Computed values

Formula; Case; Method; Remark; Result
B-substituted wurtzite AlN (4.17% cation-site substitution); (0001) film at -2% biaxial strain, one quasi-random Al46B2N48 cell; DFT-LDA; not checked against measurements; piezoelectrically stiffened longitudinal sound velocity along the c axis 11.54 km s⁻¹
In-doped rocksalt AlN with 25% of the cation sites substituted; stress-free, one quasi-random Al36In12N48 cell; r2SCAN meta-GGA; not checked against measurements; a lattice parameter 4.228 Å